DFT results

crystal & case & functional & remark & Fermi contact term for ⁶⁹Ga [MHz] & b(⁶⁹Ga) (axial hf term, A∥ = a + 2b) [MHz] \\
\hline
hexagonal GaN & Tc at the Ga position, charge +2, spin 1, about C3v symmetry, nucleus: Ga with 4 N at 1.94 to 1.95 Å, 5.24 Å from the atom with the most spin & HSE06 & the isotropic part lacks core polarization & -1.08 & 0.14 \\